Simulation summary

crystal  symmetry  system  method  remark  theoretical E_gap [eV]
FeHg2SeTe2  C2/m, #12  -  DFT-HSE06  -  0.0
Cd3Sn2Se2Te3  C2/m  -  WC  -  0.0
Ba4NiAgO8  Cmmm, #65  uniaxial strain ∥ [100]: +2%  DFT-HSE06  -  0.0
HfPdAg  I4mm, #107  uniaxial strain ∥ [110]: +0.5%  r2SCAN+rVV10  -  0.0
Sc4PtNi2Al  R-3m, #166  under biaxial strain of -1% in the (0001) plane  DFT-r2SCAN  -  0.0
MgHCl  P6_3/mmc, #194  under biaxial strain of +2.25% in the (11-20) plane  GW (G0W0@PBE)  -  5.4
C22H14N2O2S  C2/c, #15  -  PBE0-1/3  -  3.8
Mg2Y3Al  P-3m1, #164  -  DFT-PBEsol  -  0.0
Hg6TeSe5  P1, #1  -  HSE12s  -  1.0
dicesium uranyl tetrachloride  C2/m, #12  under biaxial strain of +1.5% in the (010) plane  r2SCAN+SOC  -  2.3
ZrCo2As2  P-3m1, #164  with the lattice vectors of ZrCo2P2  DFT-r2SCAN  -  0.0
rock-salt tantalum carbide  -  uniaxial strain ∥ [110]: +0.8%  DFT-HSE06  -  0.0
Sn2SSeTe2  P1, #1  -  DFT-r2SCAN  -  0.7
W3S2  I4/mmm, #139  with the lattice vectors of Nb3S2  HSE03+SOC  -  0.0
TaTiNb16  C2/m, #12  -  mBEEF  -  0.0
HfFeBC  P4/nmm, #129  -  OFR2  not the ground state  0.0